Calculated properties

Calculations on orthorhombic SiS2 in Ibam with PBE+D3(BJ) yield a maximum first-shell bond length around silicon of 2.140 Å. Calculations on monoclinic ordered Ge0.5Si0.5O2 in Pc (-1.5% biaxial strain in the (001) plane) with DFT (LDA) yield a maximum first-shell bond length around silicon of 1.627 Å and an out-of-plane strain ε⊥ for the (001) orientation of 0.354 %. With DFT-PBEsol, we obtain for orthorhombic Ge5Si in Imm2 (-2% uniaxial strain along [100]) a maximum first-shell bond length around silicon of 2.405 Å and an average Poisson strain of 0.407 %. Calculations on Sn4GeSi7 in Cm (-2% uniaxial strain along [010]) with DFT-r2SCAN yield a maximum first-shell bond length around silicon of 2.619 Å and an average Poisson strain of 0.475 %. Calculations on HfTi2TaSi4 in Pmmm (at 4 GPa) with DFT-r2SCAN yield a maximum first-shell bond length around silicon of 2.966 Å and a relative change in volume ΔV/V0 of -2.775 %. Calculations on monoclinic W3GeSi5 in Cm (+1.2% biaxial strain in the (001) plane) with DFT-PBEsol yield a maximum first-shell bond length around silicon of 2.693 Å and an out-of-plane strain ε⊥ for the (001) orientation of -0.571 %. Calculations on Pt3CoSi4 in P21/m (+2% biaxial strain in the (010) plane) with DFT-PBEsol yield a maximum first-shell bond length around silicon of 3.097 Å and an out-of-plane strain ε⊥ for the (010) orientation of -2.332 %. Calculations on GeSi2N4 in Pm (+1.6% biaxial strain in the (001) plane) with DFT-PBE yield a maximum first-shell bond length around silicon of 1.805 Å and an out-of-plane strain ε⊥ for the (001) orientation of -1.209 %. With DFT-PBE, we obtain for orthorhombic ordered Ge0.75Si0.25O2 in Immm (-2.4% uniaxial strain along [100]) a maximum first-shell bond length around silicon of 1.906 Å and an average Poisson strain of 0.915 %. With DFT-r2SCAN, we obtain for monoclinic SnSi3C2Ge2 in Cm (+1% biaxial strain in the (001) plane) a maximum first-shell bond length around silicon of 2.130 Å and an out-of-plane strain ε⊥ for the (001) orientation of -0.564 %. With DFT-r2SCAN, we obtain for monoclinic TiSiO4 (titanium orthosilicate) in C2 (+4.5% uniaxial strain along [001]) a maximum first-shell bond length around silicon of 1.625 Å and an average Poisson strain of 0.308 %. Calculations on orthorhombic RuCoNi2Si8 (ruthenium cobalt nickel silicide) in Cmmm with DFT-PBE yield a maximum first-shell bond length around silicon of 2.922 Å.